formula, case, functional, remark, shortest bond from adsorbate O to surface Ta [angstrom]
"O2/TaC(100), clean surface", "molecular adsorbate, areal density 0.78 nm⁻²", RPBE, "at best metastable, as a reacted form is lower in r2SCAN+rVV10", 2.04